Simulation summary

With HSE06-D3(BJ)//r²SCAN+rVV10, we obtain for the etch step (*O)SiF3 + H(g) → *O• + SiHF3(g) (H• breaking the last Si-O back bond, from the Si side; once the site has reacted with 1 HF) on F-terminated α-quartz SiO₂(0001) (9.7 F/nm²) (lateral cell size: 1.44 nm²) (remark: its electronic state is in doubt; one edge is a state of the slab's back) a calculated gap of the thin slab with its surface states (at the transition state) of 0.87 eV.
Calculations on the etch step (*Si)2(*SiH)SiH + H2O2(g) → (*Si)(*SiH)SiH(OH) + *Si(OH) (H2O2 breaking the Si-Si back bond; doped with As; As in place of a subsurface Si, two bonds from the site) on Si(100)-(2×1), with one H on each dimer atom (1.18 nm² cell) with HSE06-D3(BJ)//r²SCAN+rVV10 (remark: for very heavy doping, and the dopant's effect is uncertain by about 0.1 eV; its electronic state is in doubt; its k-points omit Γ, so the gap may be too wide; other bonds change too) yield a calculated gap of the thin slab with its surface states (after the step, with any gaseous product gone) of 0.22 eV, a highest occupied level of the slab (after the step, with any gaseous product gone, relative to vacuum) of -3.22 eV and a lowest unoccupied level of the slab (after the step, with any gaseous product gone, relative to vacuum) of -3.00 eV.